Calculated properties

## Si32P4O74 supercell representing PSG with Si/P = 8, reaction Si-O + CH3OH → Si-OCH3 + H-O of one molecule with one Si-O bond, single typical site: bond length 1.61 Å, Si under attack with 4 O neighbors, departing O with 2 Si neighbors and a bond angle of 162°
r²SCAN+rVV10 results
remark: this method missed its lab check on reaction energies; the glass is a bond-switching model
reaction energy (from the free gas and the empty glass, negative if favourable): 0.56 eV

## porous low-k organosilicate glass (SiCOH) with two methyl groups per three Si atoms (simulated as Si27C18O45H54), reaction Si-CH3 + H2S → Si-SH + CH4 of one molecule with one Si-CH3 bond, at one 1.84 Å bond picked as typical, with the attacked Si bonded to O at 1.62, O at 1.62, O at 1.64 and C at 1.84 Å, and the leaving C to H at 1.09, H at 1.09, H at 1.10 and Si at 1.84 Å at angles of 111°, 111° and 111° to the bond
PBE0-D3(BJ) on r²SCAN+rVV10 geometries results
remark: the same calculation in r2SCAN+rVV10 missed its lab check on reaction energies; the glass is a bond-switching model
reaction energy (from the free gas and the empty glass, with the by-product removed to the gas, negative if favourable): -0.65 eV

## elementary step Al(CH3)2* → Al(CH3)* + CH3* over Al/Cu-terminated CuAl2(101) (θ phase)
RPBE//rev-vdW-DF2 results
remark: this method puts whole depositions too far uphill
reaction energy (each species adsorbed separately): -0.09 eV

## the reaction SiHCl3* → SiHCl2* + Cl* on Si-terminated C54-TiSi2(111) precovered with 5.9 I per nm², 1.36 nm² cell
rev-vdW-DF2 results
remark: not checked against measurements; the surface itself rearranges; an adsorbed state may be short-lived; the layer has a lower arrangement that the search missed
reaction energy (each species adsorbed separately): 0.16 eV

## Si3H8* → SiH3SiH2* + SiH3* on CH2CHCH2-precovered (1.7 nm⁻²) Ni/Si-terminated NiSi(111), supercell area of 1.16 nm²
rev-vdW-DF2 results
remark: not checked against measurements
reaction energy (each species adsorbed separately): -1.38 eV

## the reaction (Cp)* → cyclo[CCHCHCHCH]* + H* on Ir(100)
r²SCAN+rVV10//rev-vdW-DF2 results
remark: not checked against measurements
reaction energy (each species adsorbed separately): 0.51 eV

## GaF3(01-12) at its fivefold site, ligand transfer F* + BCl3 → Cl* + BFCl2, which hands Cl to a top Ga atom (originally bonded to 5 F), 2.01 nm² cell
rev-vdW-DF2//r²SCAN+rVV10 results
remark: not checked against measurements; the ligand ends on another atom
reaction energy (from the most strongly bound state found to the separated products): 0.93 eV

## adsorbate-free Al(111), reaction C5H5* + H* → CpH (ligand's removal by adsorbed hydrogen; following CpH → C5H5* + H*), 1.10 nm² supercell
RPBE//r²SCAN+rVV10 results
remark: not checked against measurements
reaction energy (to the separated products): -0.57 eV
reaction energy (to the adsorbed products, before desorption): -0.32 eV
desorption energy of the gaseous product: -0.24 eV

## the reaction Hf(NH3)Br* → HfBr* + NH3* on Hf/N-terminated HfN(100)
r²SCAN+rVV10//rev-vdW-DF2 results
remark: this method puts whole depositions too far uphill
reaction energy (each species adsorbed separately): 0.09 eV

## loss of one H atom from adsorbed BHF2 to the Rh(100) surface, leaving BF2* and H*
rev-vdW-DF2 results
remark: not checked against measurements
reaction energy (each species adsorbed separately): -1.15 eV

## the reaction Co(CH2CHCH2)(CO)3* → Co(CH2CHCH2)(CO)2* + CO* on Co/Si-terminated CoSi2(110)
r²SCAN+rVV10//rev-vdW-DF2 results
remark: this method puts whole depositions too far uphill; an adsorbed state has a lower form, perhaps behind a barrier
reaction energy (each species adsorbed separately): -2.95 eV

## α-AlF3(01-12) at its fivefold-coordinated site, ligand transfer F* + Ga(NMe2)3 → NMe2* + GaF(NMe2)2, which hands NMe2 to a top Al atom (originally bonded to 5 F), 1.92 nm² supercell
ωB97M-V//r²SCAN+rVV10 results
remark: not checked against measurements
reaction energy (from the separated reactants to the separated products, in the surface's lowest form found): 0.43 eV